DFT results

HgV2P4O14 (space group P-1) by DFT-r2SCAN -> net magnetic moment 0.2 μB/atom
cuprous chromite (space group C2/m), +1% biaxial strain parallel to (001) by DFT-PBEsol -> net magnetic moment 0.0 μB/atom
MnFe5Ni6 (space group P4/mmm) by DFT-PBEsol -> net magnetic moment 1.4 μB/atom
Co3TlO4 (space group I4/m) by PBE+U -> net magnetic moment 0.0 μB/atom